Relaxed structures from a DFT study of these cases:
- an As dangling bond (backed by one As, one Ga and one In) with S in place of the As near the interface of Al2O3 on As-terminated In0.5Ga0.5As(001)
- an As dangling bond (backed by one As, one Ga and one In) near the interface of Al2O3 on As-terminated In0.5Ga0.5As(001)

They can include metastable forms and reference structures, such as a clean host or a free molecule. Learned potentials proposed many of the starting structures, and made any amorphous part.

A periodic cell (Al58As55Ga24H3In24O81S), relaxed in HSE06:
246
Lattice="11.849 0 0 0 11.7451 0 -0.5169 -0.4714 31.2563" pbc="T T T"
As 0.93 0.755 0.21
As 4.135 4.73 0.197
As 7.955 1.998 0.271
As 8.17 7.832 0.276
As 10.633 4.845 0.387
H 5.234 5.762 0.402
As 0.62 6.541 0.479
S 9.557 9.686 0.494
As 3.447 9.346 0.64
In 11.793 2.767 1.546
In 5.716 2.935 1.647
In 5.773 8.739 1.558
Ga 2.645 11.485 1.591
In 11.555 8.674 1.817
Ga 8.563 11.615 1.754
Ga 2.591 5.747 1.873
Ga 8.999 5.945 1.86
As 4.104 1.317 2.998
As 10.085 1.36 3.072
As 7.365 4.415 3.086
As 4.172 7.194 3.164
As 1.34 10.133 3.243
As 7.233 10.15 3.22
As 1.402 4.132 3.274
As 10.123 7.305 3.5
Ga 8.676 2.817 4.541
In 5.644 -0.068 4.627
Ga 2.767 8.644 4.635
Ga 2.835 2.736 4.657
In 5.702 5.72 4.674
In 11.584 11.624 4.657
In 11.713 5.658 4.754
Ga 8.635 8.746 4.776
As 1.408 1.303 6.112
As 7.309 1.367 6.067
As 10.013 4.232 6.123
As 4.103 10.155 6.109
As 4.161 4.209 6.15
As 1.436 7.194 6.155
As 7.263 7.223 6.159
As 10.034 10.187 6.193
Ga 8.659 -0.083 7.594
In 5.754 2.777 7.636
In 11.66 2.787 7.578
Ga 2.783 5.708 7.591
Ga 8.661 5.746 7.589
In 5.691 8.71 7.627
In 11.654 8.664 7.611
Ga 2.75 11.592 7.61
As 4.138 1.306 9.088
As 10.055 1.34 9.056
As 1.391 4.272 9.055
As 7.314 4.293 9.09
As 4.121 7.182 9.061
As 10.034 7.202 9.072
As 1.394 10.133 9.091
As 7.312 10.185 9.07
In 11.642 -0.127 10.541
Ga 2.767 2.809 10.519
Ga 8.711 2.822 10.514
In 11.616 5.709 10.537
Ga 2.755 8.625 10.537
Ga 8.677 8.71 10.542
In 5.744 -0.129 10.597
In 5.691 5.742 10.57
As 1.371 1.388 11.984
As 7.353 1.409 12.013
As 4.117 4.244 12.049
As 10.069 4.213 12.039
As 1.349 7.173 12
As 7.289 7.232 12.001
As 4.173 10.055 11.985
As 10.067 10.165 12.032
Ga 2.785 -0.148 13.297
Ga 8.646 5.714 13.396
Ga 8.75 -0.018 13.475
Ga 2.665 5.676 13.479
In -0.2 8.66 13.503
In -0.177 2.797 13.596
In 5.785 2.845 13.552
In 5.74 8.648 13.591
As 4.132 1.255 14.79
As 1.418 10.255 14.81
As 4.003 7.124 14.931
As 9.963 7.143 14.866
As 7.395 10.277 14.887
As 10.122 1.345 15.138
As 1.372 4.256 15.136
As 7.306 4.424 15.052
Ga 8.772 8.785 16.302
Ga 2.843 8.869 16.272
In 5.616 -0.193 16.37
Ga 2.772 2.536 16.41
Ga 8.695 2.936 16.466
In 11.515 5.795 16.481
In -0.088 -0.222 16.603
In 5.508 5.727 16.572
As 0.733 7.991 17.484
As 6.57 7.979 17.509
H 8.427 0.329 17.731
As 4.567 3.517 17.749
As 2.125 0.579 17.778
As 7.317 1.365 17.767
As 10.633 9.48 17.9
As 4.673 9.605 17.859
As 9.997 4.509 18.248
H 1.053 7.697 18.935
Al 3.021 3.952 19.449
O 9.61 -0.225 19.747
O 1.422 4.665 19.762
O 6.89 5.907 19.83
Al -0.154 3.753 19.872
Al 6.925 7.85 19.906
O 0.005 1.967 19.97
Al 8.644 5.718 19.98
Al 1.576 1.055 20.081
Al 7.476 1.746 20.197
O 6.952 9.623 20.189
O 4.534 0.352 20.323
O 8.785 7.493 20.398
Al 10.41 1.06 20.51
O 9.141 2.344 20.529
Al 8.344 10.677 20.516
O 3.836 5.166 20.564
Al 5.642 10.827 20.634
O 2.762 2.494 20.652
O 6.106 2.791 20.717
Al 4.51 1.96 20.775
Al 5.488 5.754 20.88
O 7.138 0.17 20.955
Al 2.148 5.84 21.052
O 5.464 7.519 21.09
O 1.135 -0.121 21.279
O 2.65 7.521 21.413
O 11.16 3.872 21.597
O 8.753 4.963 21.608
O 0.41 6.386 21.609
Al 9.847 8.253 21.663
O -0.299 8.887 21.85
O 9.146 9.883 21.879
Al 9.35 3.33 22.024
Al 4.156 8.323 22.017
O 4.753 10.039 22.025
O 10.509 0.751 22.288
O 6.253 5.129 22.406
Al 1.095 7.854 22.39
Al 0.654 10.402 22.37
O 4.427 2.655 22.506
Al 6.192 3.328 22.468
O 2.008 4.762 22.508
Al 0.209 4.985 22.639
O 7.809 2.556 22.656
Al 2.73 3.199 22.754
Al 7.933 5.894 22.926
O 9.277 7.171 22.984
O 1.941 9.401 23.029
Al 9.743 10.854 23.227
Al 11.428 1.85 23.341
O 1.256 2.427 23.311
Al 4.811 10.978 23.59
O 10.12 3.009 23.68
O 4.116 7.724 23.721
O 5.91 0.749 23.759
O 11.417 10.731 23.823
O 8.485 0.026 24.027
Al 7.488 1.486 24.027
O 3.558 0.512 24.125
O 1.248 7.304 24.089
O 7.096 7.045 24.243
O 6.13 3.155 24.318
O -0.384 5.172 24.326
Al 4.654 1.939 24.445
O 8.328 4.855 24.391
O 6.146 10.009 24.381
O 9.056 9.438 24.522
O 3.239 3.292 24.619
Al 8.815 7.716 24.622
Al 2.592 8.572 24.559
Al 5.4 7.181 24.791
Al 9.974 4.297 24.909
O 3.781 9.966 24.853
O -0.008 1.392 25.01
Al 7.725 10.45 24.969
Al 6.689 4.634 25.11
Al 1.545 2.38 25.213
O 5.118 5.476 25.267
Al 0.826 6.102 25.326
Al -0.116 -0.29 25.406
Al 3.04 -0.302 25.675
O 7.914 1.671 25.817
Al 3.605 4.609 25.811
O 2.481 5.895 25.943
O 9.603 6.971 25.941
O 1.373 10.736 25.934
Al 5.338 9.841 26
O 1.005 3.668 26.245
O 2.481 1.295 26.285
O 4.96 1.971 26.266
O 5.344 8.083 26.324
O 2.244 8.43 26.314
O 10.346 0.047 26.499
O 9.874 3.454 26.456
Al 9.54 1.667 26.617
O 7.126 10.246 26.603
Al 6.572 2.336 26.77
O 6.827 4.102 26.76
O 0.31 6.71 26.916
O 4.432 11.102 26.881
Al 10.589 7.557 27.244
O 11.164 9.25 27.262
Al 1.153 9.546 27.338
Al 3.519 2.031 27.537
O 3.531 3.851 27.452
Al 2.163 6.979 27.473
Al 1.125 3.648 27.979
Al 10.649 10.816 28.005
Al 5.22 7.612 28.059
O 3.849 6.518 28.248
Al 9.707 3.708 28.314
O 8.442 8.448 28.332
Al 7.724 10.004 28.266
O 9.394 1.933 28.383
O 6.921 2.011 28.432
Al 6.771 4.848 28.36
O 0.493 11.113 28.377
O 6.599 6.582 28.466
O 1.878 2.125 28.617
Al 4.774 11.209 28.644
O 11.372 4.098 28.682
O 1.7 5.284 28.7
O 1.798 8.442 28.653
O 9.071 11.108 28.724
O 8.478 4.916 28.764
O 10.356 6.749 28.826
O 4.719 9.149 28.79
O 4.475 1.328 28.896
Al 3.63 4.884 28.973
O 6.568 11.156 29.01
Al 8.47 6.87 29.102
Al 8.017 0.789 29.212
O 5.447 4.084 29.225
O 3.003 11.035 29.193
Al 1.576 0.452 29.345
Al -0.067 5.733 29.323
Al 3.075 9.273 29.585
Al 5.691 2.338 29.698

A periodic cell (Al58As55Ga24H3In24O81S, charge -1, net moment 1 μB), relaxed in HSE06:
246
Lattice="11.849 0 0 0 11.7451 0 -0.5169 -0.4714 31.2563" pbc="T T T"
As 0.998 0.798 0.236
As 7.959 2.081 0.249
As 4.141 4.73 0.212
As 7.885 7.38 0.224
As 10.691 4.871 0.402
H 5.272 5.738 0.383
S 9.811 10.125 0.395
As 0.633 6.618 0.526
As 3.502 9.358 0.648
In 5.852 8.694 1.494
In 0.024 2.811 1.556
In 5.723 2.899 1.645
Ga 2.675 11.48 1.608
In 11.438 8.817 1.743
Ga 8.783 11.652 1.735
Ga 8.918 5.825 1.83
Ga 2.621 5.805 1.878
As 4.116 1.312 3.025
As 10.143 1.453 3.118
As 7.351 4.348 3.141
As 7.307 10.184 3.132
As 4.212 7.236 3.167
As 1.337 10.117 3.227
As 1.443 4.186 3.293
As 10.071 7.31 3.392
Ga 8.697 2.822 4.593
Ga 2.779 8.663 4.623
In 5.705 11.648 4.582
In 11.621 11.642 4.641
Ga 2.855 2.753 4.662
In 5.712 5.734 4.673
In 11.689 5.727 4.693
Ga 8.636 8.76 4.714
As 1.427 1.321 6.12
As 7.325 1.349 6.08
As 10.037 4.281 6.125
As 1.438 7.207 6.14
As 7.283 7.243 6.146
As 4.129 10.174 6.095
As 4.177 4.225 6.162
As 10.047 10.191 6.16
Ga 8.681 -0.093 7.583
In 5.773 2.782 7.626
In 11.671 2.812 7.562
Ga 2.782 5.719 7.578
Ga 8.677 5.775 7.583
In 5.703 8.718 7.607
In 11.664 8.683 7.586
Ga 2.777 11.607 7.597
As 10.07 1.351 9.045
As 4.154 1.32 9.091
As 1.402 4.282 9.058
As 7.33 4.305 9.083
As 4.128 7.195 9.051
As 10.051 7.226 9.072
As 1.409 10.145 9.079
As 7.326 10.185 9.069
In 11.657 -0.115 10.525
Ga 2.779 2.818 10.515
Ga 8.724 2.83 10.502
In 11.624 5.721 10.527
Ga 2.765 8.636 10.524
Ga 8.689 8.719 10.54
In 5.759 -0.122 10.586
In 5.699 5.75 10.553
As 1.381 1.396 11.983
As 7.365 1.417 12.01
As 10.079 4.222 12.036
As 4.128 4.256 12.048
As 1.36 7.182 11.996
As 7.297 7.236 11.997
As 4.182 10.066 11.979
As 10.081 10.18 12.028
Ga 2.794 -0.141 13.292
Ga 8.653 5.718 13.392
Ga 8.76 -0.01 13.47
In 5.793 2.851 13.544
Ga 2.673 5.685 13.474
In -0.191 8.668 13.493
In -0.17 2.805 13.589
In 5.747 8.655 13.58
As 4.14 1.261 14.789
As 1.426 10.259 14.806
As 4.011 7.133 14.927
As 9.97 7.149 14.862
As 7.403 10.282 14.884
As 10.127 1.354 15.139
As 1.379 4.262 15.136
As 7.314 4.427 15.052
Ga 8.78 8.79 16.298
Ga 2.851 8.876 16.269
In 5.625 -0.189 16.367
Ga 2.779 2.541 16.408
Ga 8.698 2.94 16.469
In 11.519 5.8 16.479
In -0.084 -0.218 16.594
In 5.514 5.734 16.564
As 0.737 7.997 17.483
As 6.577 7.984 17.51
H 8.431 0.334 17.739
As 4.57 3.53 17.746
As 2.125 0.581 17.775
As 7.321 1.369 17.773
As 10.638 9.487 17.899
As 4.679 9.61 17.858
As 9.997 4.515 18.25
H 1.057 7.705 18.936
Al 3.02 3.949 19.447
O 9.615 -0.233 19.754
O 1.42 4.664 19.76
O 6.887 5.907 19.831
Al -0.156 3.752 19.874
Al 6.922 7.85 19.909
O 0.001 1.966 19.971
Al 8.641 5.716 19.986
Al 1.573 1.053 20.077
Al 7.474 1.745 20.207
O 6.953 9.621 20.198
O 4.535 0.347 20.331
O 8.784 7.49 20.405
Al 10.411 1.055 20.519
O 9.141 2.34 20.533
Al 8.347 10.674 20.525
O 2.76 2.487 20.627
O 3.832 5.166 20.564
Al 5.645 10.825 20.647
O 6.098 2.784 20.722
Al 4.5 1.955 20.783
Al 5.484 5.753 20.881
O 7.141 0.167 20.961
Al 2.143 5.84 21.05
O 5.458 7.519 21.089
O 1.131 -0.124 21.276
O 2.645 7.522 21.407
O 11.154 3.878 21.595
O 8.747 4.962 21.613
O 0.405 6.388 21.606
Al 9.844 8.246 21.672
O -0.304 8.886 21.85
O 9.142 9.875 21.887
Al 9.347 3.328 22.028
Al 4.15 8.321 22.019
O 4.754 10.035 22.034
O 10.511 0.745 22.293
O 6.248 5.125 22.403
Al 1.093 7.856 22.388
Al 0.646 10.403 22.375
O 4.411 2.661 22.504
Al 6.185 3.325 22.471
O 2.002 4.768 22.508
Al 0.201 4.99 22.642
O 7.806 2.551 22.655
Al 2.726 3.214 22.787
Al 7.928 5.891 22.936
O 9.275 7.168 22.994
O 1.936 9.401 23.029
Al 11.426 1.843 23.347
O 1.249 2.434 23.314
Al 9.731 10.83 23.25
Al 4.805 10.975 23.602
O 5.898 0.753 23.742
O 10.12 3.005 23.679
O 4.108 7.717 23.717
O 11.411 10.72 23.832
O 8.474 0.016 24.032
Al 7.48 1.478 24.025
O 3.551 0.508 24.13
O 1.243 7.302 24.082
O 7.089 7.045 24.237
O 6.123 3.15 24.314
O -0.396 5.174 24.326
O 8.322 4.849 24.396
O 6.142 10.025 24.4
Al 4.647 1.935 24.451
O 9.048 9.435 24.528
O 3.233 3.294 24.625
Al 8.806 7.712 24.636
Al 2.583 8.569 24.57
Al 5.389 7.169 24.788
Al 9.971 4.284 24.916
O 3.772 9.961 24.856
O -0.003 1.377 25.007
Al 7.722 10.447 25
Al 6.683 4.621 25.12
Al 1.536 2.373 25.225
O 5.112 5.465 25.264
Al 0.816 6.108 25.326
Al -0.121 -0.3 25.419
Al 3.035 -0.307 25.686
O 7.901 1.653 25.814
Al 3.596 4.61 25.825
O 2.469 5.891 25.94
O 1.368 10.729 25.946
O 9.583 6.98 25.964
Al 5.331 9.831 26.015
O 0.99 3.663 26.246
O 2.478 1.291 26.287
O 4.948 1.97 26.264
O 5.317 8.073 26.309
O 2.229 8.423 26.321
O 10.34 0.038 26.502
O 9.866 3.433 26.455
Al 9.52 1.649 26.634
O 7.121 10.206 26.627
Al 6.561 2.319 26.773
O 6.822 4.079 26.759
O 0.296 6.716 26.902
O 4.433 11.106 26.879
Al 10.581 7.54 27.275
O 11.15 9.241 27.286
Al 1.142 9.542 27.357
O 3.511 3.848 27.457
Al 2.135 6.965 27.492
Al 3.507 2.03 27.551
Al 1.117 3.652 27.982
Al 5.202 7.593 28.042
Al 10.636 10.809 28.026
O 3.829 6.506 28.247
Al 9.701 3.691 28.323
Al 7.706 9.98 28.308
O 9.385 1.923 28.392
O 6.908 1.982 28.421
Al 6.762 4.836 28.359
O 6.59 6.565 28.376
O 8.425 8.429 28.409
O 0.481 11.116 28.389
O 1.871 2.123 28.609
Al 4.765 11.209 28.65
O 11.365 4.076 28.688
O 1.677 5.285 28.709
O 1.789 8.437 28.663
O 9.043 11.113 28.695
O 8.469 4.89 28.754
O 10.346 6.719 28.847
O 4.71 9.135 28.768
O 4.47 1.327 28.903
Al 3.624 4.875 28.991
O 6.547 11.14 29.032
Al 8.447 6.831 29.137
Al 7.995 0.776 29.233
O 5.43 4.071 29.208
O 2.994 11.024 29.176
Al 1.578 0.455 29.356
Al -0.099 5.692 29.404
Al 3.076 9.264 29.589
Al 5.7 2.338 29.707

A periodic cell (Al58As55Ga24H3In24O81S, charge -2), relaxed in HSE06:
246
Lattice="11.849 0 0 0 11.7451 0 -0.5169 -0.4714 31.2563" pbc="T T T"
As 7.551 6.889 0.03
As 7.964 2.084 0.249
As 4.128 4.695 0.216
As 1.065 0.826 0.269
H 5.307 5.677 0.294
As 10.795 4.967 0.429
S 9.951 10.294 0.362
As 0.738 6.71 0.562
As 3.628 9.399 0.668
In 6.03 8.628 1.355
In 0.087 2.86 1.544
Ga 2.756 11.501 1.613
In 5.758 2.936 1.657
Ga 8.896 5.89 1.749
In 11.449 8.888 1.727
Ga 8.842 11.699 1.733
Ga 2.692 5.836 1.907
As 4.163 1.343 3.044
As 10.193 1.508 3.122
As 7.41 4.362 3.149
As 4.293 7.29 3.138
As 7.354 10.189 3.083
As 1.389 10.139 3.218
As 1.486 4.22 3.307
As 10.073 7.345 3.339
In 5.759 11.643 4.548
Ga 8.729 2.843 4.598
In 5.752 5.758 4.646
In 11.695 5.771 4.649
Ga 2.829 8.675 4.599
In 11.668 11.67 4.615
Ga 2.892 2.778 4.668
Ga 8.671 8.795 4.685
As 1.461 1.341 6.122
As 7.36 1.351 6.074
As 10.071 4.316 6.12
As 1.466 7.225 6.117
As 7.324 7.267 6.133
As 4.169 10.193 6.084
As 10.088 10.219 6.144
As 4.219 4.256 6.158
In 11.7 2.838 7.546
Ga 8.719 -0.08 7.573
In 5.808 2.796 7.606
Ga 2.807 5.74 7.559
Ga 8.708 5.802 7.572
In 5.738 8.732 7.588
In 11.698 8.705 7.561
Ga 2.814 11.623 7.584
As 10.1 1.374 9.038
As 4.154 7.215 9.04
As 4.185 1.341 9.084
As 1.432 4.301 9.051
As 7.359 4.323 9.073
As 10.084 7.253 9.065
As 1.44 10.162 9.07
As 7.357 10.199 9.063
In -0.166 -0.098 10.511
Ga 2.804 2.835 10.506
Ga 8.748 2.847 10.492
In 11.648 5.737 10.512
In 5.721 5.764 10.536
Ga 2.79 8.652 10.511
Ga 8.716 8.735 10.531
In 5.787 -0.106 10.571
As 1.403 1.413 11.978
As 7.387 1.433 12.005
As 10.1 4.241 12.029
As 4.15 4.273 12.043
As 1.382 7.195 11.986
As 7.319 7.248 11.989
As 4.206 10.085 11.97
As 10.104 10.2 12.023
Ga 2.813 -0.128 13.283
Ga 8.669 5.73 13.386
Ga 8.778 0.004 13.464
In 5.81 2.863 13.536
Ga 2.688 5.698 13.466
In -0.175 8.675 13.48
In -0.155 2.819 13.581
In 5.767 8.669 13.566
As 4.157 1.273 14.785
As 1.44 10.268 14.792
As 4.026 7.151 14.914
As 9.985 7.161 14.86
As 7.42 10.294 14.881
As 7.328 4.439 15.049
As 10.137 1.372 15.136
As 1.391 4.274 15.132
Ga 8.793 8.801 16.296
Ga 2.864 8.889 16.258
In 5.64 -0.178 16.363
Ga 2.791 2.55 16.403
Ga 8.704 2.952 16.475
In 11.527 5.806 16.48
In -0.076 -0.211 16.574
In 5.52 5.749 16.551
As 0.751 8.007 17.475
As 6.588 7.992 17.511
As 4.572 3.558 17.737
H 8.434 0.352 17.755
As 2.124 0.585 17.762
As 7.321 1.385 17.782
As 10.654 9.498 17.893
As 4.689 9.619 17.851
As 9.995 4.526 18.257
H 1.073 7.72 18.928
Al 3.013 3.945 19.441
O 9.606 -0.239 19.765
O 1.411 4.66 19.761
O 6.876 5.905 19.835
Al -0.165 3.75 19.88
Al 6.911 7.846 19.913
O -0.013 1.963 19.967
Al 8.629 5.713 20
Al 1.56 1.048 20.063
Al 7.456 1.744 20.223
O 6.943 9.616 20.209
O 4.527 0.336 20.348
O 8.773 7.487 20.413
Al 10.401 1.052 20.529
O 9.126 2.336 20.543
Al 8.338 10.67 20.537
O 2.755 2.468 20.569
O 3.818 5.162 20.565
O 6.073 2.772 20.738
Al 5.639 10.819 20.666
Al 4.473 1.943 20.805
Al 5.469 5.748 20.882
O 7.133 0.162 20.969
Al 2.129 5.834 21.05
O 5.44 7.516 21.085
O 1.114 -0.131 21.266
O 2.628 7.519 21.401
O 11.141 3.877 21.598
O 8.729 4.959 21.626
O 0.389 6.383 21.604
Al 9.828 8.236 21.687
O -0.321 8.88 21.847
O 9.126 9.866 21.898
Al 9.331 3.324 22.038
Al 4.131 8.315 22.024
O 4.743 10.026 22.045
O 10.503 0.745 22.299
O 6.227 5.121 22.403
Al 1.079 7.855 22.385
Al 0.626 10.401 22.372
O 4.372 2.672 22.509
Al 6.16 3.321 22.487
O 1.986 4.774 22.517
Al 0.181 4.991 22.649
O 7.787 2.549 22.665
Al 2.713 3.241 22.858
Al 7.903 5.883 22.955
O 9.258 7.16 23.009
O 1.919 9.398 23.026
O 1.231 2.443 23.331
Al 9.707 10.807 23.274
Al 11.411 1.84 23.358
Al 4.783 10.974 23.612
O 5.872 0.76 23.726
O 10.105 3.004 23.683
O 4.085 7.701 23.713
O 11.391 10.703 23.835
O 8.453 0.008 24.042
Al 7.456 1.471 24.035
O 3.534 0.504 24.143
O 1.22 7.303 24.078
O 7.066 7.048 24.234
O 6.1 3.146 24.324
O 11.428 5.176 24.328
O 8.296 4.843 24.414
O 6.124 10.046 24.418
Al 4.63 1.927 24.476
O 9.027 9.428 24.535
Al 2.56 8.562 24.582
O 3.218 3.292 24.652
Al 8.786 7.703 24.654
Al 5.364 7.148 24.786
Al 9.951 4.279 24.928
O 3.747 9.951 24.855
O -0.017 1.35 25.005
Al 7.706 10.441 25.028
Al 6.667 4.6 25.167
Al 1.505 2.354 25.25
O 5.094 5.449 25.276
Al 0.782 6.123 25.331
Al -0.142 -0.323 25.428
Al 3.015 -0.322 25.698
O 7.862 1.628 25.827
Al 3.573 4.61 25.853
O 2.429 5.877 25.941
O 9.563 6.973 25.98
Al 5.309 9.814 26.025
O 1.348 10.713 25.957
O 2.46 1.276 26.295
O 4.927 1.964 26.28
O 0.945 3.64 26.255
O 5.258 8.062 26.286
O 2.2 8.406 26.332
O 9.84 3.403 26.448
O 10.313 0.016 26.499
Al 9.485 1.622 26.643
O 7.106 10.146 26.647
Al 6.537 2.306 26.808
O 6.81 4.055 26.798
O 0.26 6.717 26.901
O 4.425 11.1 26.876
Al 10.54 7.523 27.321
O 11.127 9.226 27.302
Al 1.118 9.526 27.377
O 3.455 3.831 27.464
Al 2.083 6.939 27.519
Al 3.48 2.014 27.572
Al 1.093 3.64 27.991
Al 5.159 7.562 28.017
Al 10.609 10.792 28.037
O 3.786 6.479 28.248
Al 9.676 3.666 28.312
O 6.566 6.564 28.253
Al 7.691 9.929 28.335
O 6.875 1.928 28.442
O 9.355 1.9 28.393
Al 6.743 4.852 28.413
O 8.46 8.397 28.448
O 0.449 11.11 28.4
O 1.846 2.103 28.608
O 11.337 4.033 28.695
O 1.634 5.266 28.727
O 1.761 8.42 28.681
O 4.678 9.111 28.74
O 9.01 11.093 28.685
Al 4.743 11.178 28.655
O 8.466 4.865 28.756
O 4.442 1.295 28.916
O 10.349 6.69 28.894
Al 3.598 4.849 29.008
O 6.523 11.09 29.049
O 2.961 10.994 29.147
O 5.381 4.027 29.171
Al 8.458 6.815 29.236
Al 7.962 0.737 29.252
Al 1.564 0.44 29.361
Al -0.151 5.623 29.495
Al 3.059 9.242 29.597
Al 5.667 2.318 29.723
